DFT results

C2/m TaTe₂ (20-1)/Cmc2₁ Si₂N₂O (100) / r2SCAN+rVV10 / interface dipole barrier: 0.35 eV
Al5C3N (P63/mmc), electrons / HSE06 with spin–orbit coupling / 600 K Seebeck coefficient when doped to 1e+18 carriers per cubic centimeter: -564 uV/K / 600 K Seebeck coefficient when doped to 1e+19 carriers per cubic centimeter: -367 uV/K / 600 K Seebeck coefficient when doped to 1e+20 carriers per cubic centimeter: -183 uV/K
Cu3 O16 P4 Sn1 (#6) / r2SCAN shifted to the HSE06 gap / linear absorption coefficient (direct transitions, 589 nm): 14 per μm
O9 Sr4 V2 (#165), conduction-band electrons / r2SCAN with spin–orbit coupling (remark: The electrons are so heavy that they may hop rather than move in bands, which the calculation assumes) / (PF/τ)_max (300 K): 6.3 ×10¹⁰ W/(m K² s) / (PF/τ)_max (600 K): 6.3 ×10¹⁰ W/(m K² s) / (PF/τ)_max (900 K): 6.3 ×10¹⁰ W/(m K² s)
Ga6 La1 Mn1 (#123) / r2SCAN / universal elastic anisotropy index: 2.6
Sc(0001) on ZrC(001) (rock salt structure) / r2SCAN+rVV10 / equilibrium wetting angle θeq: 18 °
Zr3Co8Au (P3m1), 197Au Mössbauer spectrum / r2SCAN / Mössbauer quadrupole splitting of gold: -0.05 mm/s / gold electric field gradient (Vzz): -0.51 ×10²¹ V/m² / EFG asymmetry parameter η at the Au site: 0.00
ordered Mg₀.₁₂₅Cd₀.₈₇₅O (#156), holes in the valence band / HSE06 with spin–orbit coupling / 900 K Seebeck coefficient when doped to 1e+18 carriers per cubic centimeter: 782 uV/K / 900 K Seebeck coefficient when doped to 1e+19 carriers per cubic centimeter: 585 uV/K / 900 K Seebeck coefficient when doped to 1e+20 carriers per cubic centimeter: 388 uV/K / 900 K Seebeck coefficient when doped to 1e+21 carriers per cubic centimeter: 197 uV/K
Ag5 F12 Mn2 (#12) / r2SCAN+U shifted to the HSE06 gap / linear absorption coefficient (direct transitions, 589 nm): 10 per μm
Au1 Ca5 Rh2 (#140) / r2SCAN / gold electric field gradient (Vzz): 3.42 ×10²¹ V/m² / EFG asymmetry parameter η at the Au site: 0.00 / magnitude of CQ(Au): 45.2 MHz / highest nuclear quadrupole resonance frequency of gold: 22.6 MHz
CdS (P63mc), holes / HSE06 with spin–orbit coupling / (PF/τ)_max (300 K): 8.4 ×10¹⁰ W/(m K² s) / (PF/τ)_max (900 K): 47 ×10¹⁰ W/(m K² s)
Sn5Se7 (C2/m) / r2SCAN with spin–orbit coupling (remark: The undoped crystal's own electrons and holes change the coefficient by 10 μV/K or more up to 10²⁰ per cm³ at 300 K, up to 10²¹ at 600 K and up to 10²¹ at 900 K, and the second set's often at heavier doping and lower temperature too. Those values, of which some even have their sign reversed, hang on the overlap, and on giving electrons and holes the same relaxation time. r2SCAN can close a real gap. HSE06 gives these bands no gap) / thermoelectric power of the undoped crystal at 900 K: 3 uV/K